{"formula": "Pt4NiCd", "sg": "P4/mmm", "xc": "HSE06", "density of states within about 0.2 eV of the Fermi level [states/eV per atom]": 0.370, "largest spin moment on one atom [μB]": 1.302}
{"formula": "Ti3S4SeTe", "sg": "P3m1", "case": "P = 4 GPa", "xc": "LDA", "density of states within about 0.2 eV of the Fermi level [states/eV per atom]": 0.343}
{"formula": "Ta3Cu5", "sg": "P4/mmm", "case": "+0.8% biaxial strain in the (001) plane", "xc": "r2SCAN", "density of states within about 0.2 eV of the Fermi level [states/eV per atom]": 0.834, "mean in-plane stress, positive in tension [GPa]": 1.415}
{"formula": "SnP (tin monophosphide)", "sg": "R-3m", "xc": "rev-vdW-DF2", "density of states within about 0.2 eV of the Fermi level [states/eV per atom]": 0.089, "shear modulus (Hill average) [GPa]": 20.35, "Young's modulus (Hill average) [GPa]": 51.51, "elastic constant C11 [GPa]": 94.00, "elastic constant C12 [GPa]": 27.42, "elastic constant C13 [GPa]": 14.32}